Simulation summary

HSE06 ΔSCF on r2SCAN geometries run on amorphous In-Zn mixed oxide with a molar In-to-Zn ratio of 1:5, defect-free (remark: such values missed their lab check; a learned potential made the glass) finished: change in the mean binding-energy difference O 1s less Zn 2p (relative to crystalline ZnO, highest of 6 quenched samples) = -0.35 eV, scatter (1σ) of the change in the mean binding-energy difference O 1s less Zn 2p (over 6 quenched samples) = 0.07 eV